DFT results

ωB97X-D3(BJ) run on gaseous BMe2(NSi2H6)⁻, doublet, anion of: (disilylamino)dimethylborane (remark: the ion is at best metastable) finished: zero-point energy = 3.591 eV
ωB97X-D3(BJ) run on gaseous AlH2(NiPr2)⁻, doublet, anion of: (diisopropylamido)dihydridoaluminium (remark: the ion is at best metastable) finished: zero-point energy = 5.636 eV
ωB97X-D3(BJ) run on gaseous MoH3⁺, quintet, rearranged, cation of: molybdenum trihydride finished: zero-point energy = 0.533 eV
ωB97X-D3(BJ) run on gaseous WFCl, name: chlorofluorotungsten (remark: a ground state's spin is unsure) finished: zero-point energy = 0.076 eV
ωB97X-D3(BJ) run on gaseous Nb(NEt2)⁻, quartet, anion of: (diethylamido)niobium finished: zero-point energy = 3.751 eV
ωB97X-D3(BJ) run on gaseous Nb(vinyl)Cl4, name: tetrachloro(vinyl)niobium finished: zero-point energy = 1.298 eV
ωB97X-D3(BJ) run on gaseous AsH2(OtBu), name: (tert-butoxy)arsine finished: zero-point energy = 3.891 eV
ωB97X-D3(BJ) run on gaseous RhCp(CNMe)⁻, doublet, anion of: (cyclopentadienyl)(methyl isocyanide)rhodium finished: zero-point energy = 3.517 eV
ωB97X-D3(BJ) run on gaseous RhO(OH)⁺, doublet, cation of: hydroxooxorhodium finished: zero-point energy = 0.428 eV
ωB97X-D3(BJ) run on gaseous SiH3(OPh)⁺, doublet, cation of: (phenoxy)silane finished: zero-point energy = 3.291 eV
ωB97X-D3(BJ) run on gaseous Al(NH2)2⁻, singlet, anion of: diamidoaluminium finished: zero-point energy = 1.314 eV, lowest harmonic wavenumber = 82 cm-1, highest harmonic wavenumber = 3657 cm-1
ωB97X-D3(BJ) run on gaseous In(SiH3)2⁻, singlet, anion of: bis(silyl)indium finished: zero-point energy = 1.252 eV
ωB97X-D3(BJ) run on gaseous ZrCl4(C2H4), name: tetrachloro(ethylene)zirconium finished: zero-point energy = 1.610 eV
ωB97X-D3(BJ) run on gaseous Mo(CO)(CNMe), name: carbonyl(methyl isocyanide)molybdenum (remark: a ground state's spin is unsure) finished: zero-point energy = 1.503 eV
ωB97X-D3(BJ) run on gaseous Pd(allyl)(OH), name: (allyl)(hydroxo)palladium finished: zero-point energy = 2.307 eV
ωB97X-D3(BJ) run on gaseous SiHMe, name: hydrido(methyl)silicon finished: zero-point energy = 1.146 eV, lowest harmonic wavenumber = 145 cm-1, highest harmonic wavenumber = 3148 cm-1